rhombohedral CsPbBr3 (cesium lead tribromide) (space group #167), Bi_Pb, substituted fraction x = 1/6 | r²SCAN | lattice parameter along the a axis: 8.408 angstrom | c: 20.10 angstrom | average distance from the dopant site to its 6 nearest neighbors: 2.931 angstrom | relative change in volume per atom: 0.112 %
hexagonal Ta4B7P (space group #191), two solute atoms far from each other | HSE (remark: doubtful: it includes the strain energy of another functional's geometry) | pair interaction energy (negative = attractive): -1.372 eV
monoclinic PtSeTe (space group #11), P_Te, P doping level: 12.5% | GGA-PBEsol | lattice parameter along the a axis: 4.987 angstrom | b lattice parameter: 3.885 angstrom | c: 6.711 angstrom | average distance from the dopant site to its 3 nearest neighbors: 2.418 angstrom | relative change in volume per atom: -1.948 %
Mg2Ti3AlS8 (space group R-3m), neutral Ti vacancy, 28-atom cell, from the pure elements | HSE (remark: doubtful: it includes the strain energy of another functional's geometry) | E_f: 5.88 eV
PbS2 (lead(IV) sulfide), thin film exposing the (010) face, thickness: approx. 10 Å | N12-SX | electron affinity: 2.93 eV
ordered Rb0.2K0.8F, thin film exposing the (110) face, ~11 Å slab cut parallel to {321} of the cubic parent structure, with Tl occupying the outermost K sites | HSE | ionization potential (IP): 6.98 eV
rhombohedral Ga7AlAs7Sb (space group #160), v_Ga^× (site 4 of 7), 48-atom supercell, referenced to the pure elements | HSE (remark: doubtful: it includes the strain energy of another functional's geometry) | E_f: 4.10 eV
YGa3 (space group Pm-3m), (111) surface, 14.6 Å film | DFT-LDA | work function: 4.00 eV
monoclinic Au2CuSn3(100) (space group #12), slab thickness = 13.0 Å | HSE | electronic density of states near the Fermi level (within about 0.2 eV): 0.312 states/eV per atom
cubic BaSrAgSb (space group #216) | r2SCAN+D3(BJ)-ATM | calculated largest eigenvalue gap in the neighborhood of the Fermi level: 0.364 eV | calculated energy gap between occupied and unoccupied states: 0.364 eV
orthorhombic LaZn2Ga2 (space group #69) | GGA-PBEsol | volume: 19.0 Å^3/atom
tetragonal HfTiIr2Co2Zn2 (space group #115), v_Ir^×, periodic cell with 32 atoms | r2SCAN+rVV10 | electronic density of states near the Fermi level (within about 0.4 eV): 0.343 states/eV per atom
monoclinic CoPt3Ni2(100) (space group #12), slab thickness = 12.9 Å | rev-vdW-DF2 | magnetic moment: 0.73 Bohr magnetons per atom
damiaoite (PtIn2), (311) facet, slab thickness = 3.8 Å | HSE | calculated electronic band gap: 0.00 eV
rhombohedral BaSrPdAl (space group #160), In_Al, substituted fraction x = 1/7 | r2SCAN+rVV10 | substitution energy: -0.24 eV
orthorhombic MgSnO2(010) (space group #40), slab thickness = 9.3 Å | HSE | surface formation energy: 0.81 J/m2